According to r2SCAN+SOC, MoWAl (No. 63) has an atomic volume of 15.4 Å3/atom.
At the r²SCAN level, CoPt₃O₆ (No. 65) (at a pressure of 4 GPa) (remark: not the ground state) shows an atomic volume of 10.9 Å3/atom.
At the HSE level, Y₂ZnIn (No. 123) shows a computed band gap Eg of 0.00 eV.
According to r²SCAN, MgC₂ (No. 136) (ε_biax = +1% in the (001) plane) has a computed band gap Eg of 2.93 eV.
According to PET-OMat-S (machine-learned potential), ZrPd₆In (No. 123) has a formation energy per atom of -0.68 eV/atom.
According to SevenNet-l3i5 (machine-learned potential), Cd₃Mg₂SSe₄ (No. 160) has an atomic volume of 28.0 Å3/atom.
At the RPA@PBEsol level, Ir₂ZnAl (No. 123) (remark: doubtful: it includes the strain energy of another functional's geometry) shows a formation energy per atom of -0.61 eV/atom.
At the r²SCAN level, Ti2NbAl3 (P-3m1) shows a c-axis resistivity–mean free path product of 13.85 10⁻¹⁶ Ω m².